Computed values

Cr1 Ga1 Ta6 in Pm-3 / DFT-PBEsol / magnetic moment: 0.09 μB per atom
Ag6 Mg1 Y1 in C2/m, tantalum replacing yttrium, 1 out of 4 / GAM (remark: doubtful: it includes the strain energy of another functional's geometry) / substitution energy: 2.83 eV
rorisite (CaFCl) in P4/nmm, neutral F vacancy, under +1.2% of biaxial strain in the (001) plane, 24-atom cell / DFT-PBEsol / net spin moment of the cell: 1 μB / largest spin moment on one atom: 0.045 μB
Ni3 Se4 Te2 in C2/m / DFT-r2SCAN / shortest distance between two atoms: 2.402 Å